Calculated properties

crystal & system & functional & remark & E$_{B}$(Si 2p, with defect) − E$_{B}$(Si 2p, same atom without defect) [eV] \\
\hline
(110)Si/SiO$_{2}$ structure (model no. 2) & Si atom (bonded to 4 O at 1.61 to 1.65 Å; 4.7 Å from the defect's centre; 4.1 Å into the amorphous SiO2 from the interface) at a Si dangling bond (backed by three O) (charge 0; spin moment 1 μB; 3.5 Å into the amorphous SiO2 from the interface) in a stack & r2SCAN ΔSCF on HSE06 geometries & atoms' shifts narrowly missed their lab check; one small model of the interface; the mean of any spin-split line; the frozen core made Si's shifts 12% too large in test molecules & 0.01 \\